{"compound": "reaction of AlCl3 with CH3CH2OH to form Al(CH3CH2O)Cl2 and HCl in the gas phase", "method": "ωB97X-D3(BJ)", "Al-Cl distance (reacting bond in the first reactant) [Å]": 2.07, "Al-Cl Mayer bond order (reacting bond in the first reactant)": 1.27, "Hirshfeld charge on the Al in the first reactant [e]": 0.54, "H-O distance (reacting bond in the second reactant) [Å]": 0.96, "H-O Mayer bond order (reacting bond in the second reactant)": 0.98}
{"compound": "ligand-transfer intermediate in the gas-phase reaction WH(O)2Cl + AlH3 → WH2(O)2 + AlH2Cl", "system": "singlet, W–Cl not yet broken, W–H already formed, no other reacting bond present", "method": "ωB97X-D3(BJ)", "Al-Cl distance (bond that the reaction forms) [Å]": 4.94, "Al-Cl Mayer bond order (bond that the reaction forms)": 0.00}
{"compound": "reactant complex of the gas-phase ligand exchange Mo((CH3)3CN)2Cl2 + AlH3 → MoH((CH3)3CN)2Cl + AlH2Cl", "system": "S = 0", "method": "ωB97X-D3(BJ)", "Al-Cl distance (bond that the reaction forms) [Å]": 3.78, "Al-Cl Mayer bond order (bond that the reaction forms)": 0.00}
{"compound": "intermediate of the gas-phase ligand exchange Co(tmeda)Cl2 + AlH(CH3)2 → CoH(tmeda)Cl + Al(CH3)2Cl", "system": "quartet, with both the old and the new bonds; tmeda: tetramethylethylenediamine", "method": "ωB97X-D3(BJ)", "Al-Cl distance (bond that the reaction forms) [Å]": 2.26, "Al-Cl Mayer bond order (bond that the reaction forms)": 0.69}
{"compound": "pre-reaction complex of the gas-phase ligand exchange InHCl2 + AlH3 → InH2Cl + AlH2Cl", "system": "S = 0", "method": "ωB97X-D3(BJ)", "Al-Cl distance (bond that the reaction forms) [Å]": 4.33, "Al-Cl Mayer bond order (bond that the reaction forms)": 0.00}